DFT results

[HSE06, as a correction to r²SCAN+rVV10] FeLi2O4 (111) in Fd-3m (remark: a learned potential puts a cut that couldn't be used 0.43 J/m² lower): HSE06 depth of the valence band maximum below the vacuum level = 5.82 eV, depth of the HSE06 conduction band edge below the vacuum level at the most stable surface = 3.47 eV
[r²SCAN] MnSi2Sm in Cmcm: crystallographic density Dx = 6.05 g cm⁻³, E_hull (compound itself excluded from the hull) = -11 meV/atom, DOS(EF) = 0.28 per eV per atom